DFT results

Crystal & Space group & Case & Functional & Remark & Result \\
\hline
CoCdIn2 & P42/mnm & - & r2SCAN+rVV10 & - & cell volume per atom 20 Å3/atom \\
RhW7Se16 & Amm2 & - & r2SCAN+rVV10 & - & net spin moment 0.0 Bohr magnetons per atom \\
HfZr5Si4 (001) & P4/m & - & r²SCAN & on the Zr side of (001), with the saddle 0.91 eV below the gas & r2SCAN E_act for surface dissociation of H2O (gas-phase initial state) 0.00 eV \\
La16Bi15GaO48 & R3 & - & B3LYP & - & cell volume per atom 20 Å3/atom \\
CaY2BeO5 (210) & Pna21 & - & r²SCAN & - & ionization energy 5.6 eV \\
Nb5GaSb2 (100) & I4/mcm & - & r²SCAN & - & specific surface energy 1.8 J m⁻² \\
BeCdGe2P4 & I-4 & - & r²SCAN & - & clamped-ion dielectric constant ε_∞ for polaron modeling 10.39; ε_static (polaron model input) 12.1; average LO phonon energy 46 meV \\
CaSeO3 (100) & P21/c & - & r2SCAN+rVV10 & - & electron affinity (semilocal DFT) 1.52 eV; semilocal ionization energy 6.29 eV \\
ZnAlAsSe & Pmn21 & - & r2SCAN+rVV10 & - & compression modulus 71 GPa \\
Ti2V3C4 & C2/m & - & r²SCAN & - & formation energy from the elements -0.7 eV/atom \\
MnFeB & Fmmm & (100) surface & r²SCAN & - & specific surface energy 2.5 J m⁻² \\
AgCu15Zn8Si8S32 & P1 & - & r2SCANh & - & formation energy from the elements -0.7 eV/atom \\